At the r²SCAN level, La5As2P2Sb [C2/m] (remark: doubtful: it includes the strain energy of another functional's geometry) shows an enthalpy of mixing ΔH_mix from the C2/m end members La5P4Sb and La5As4Sb of 2.726 meV per atom.

According to r²SCAN, La5As3PSb [Cm] (remark: doubtful: it includes the strain energy of another functional's geometry) has an enthalpy of mixing ΔH_mix from the C2/m end members La5P4Sb and La5As4Sb of 1.782 meV per atom.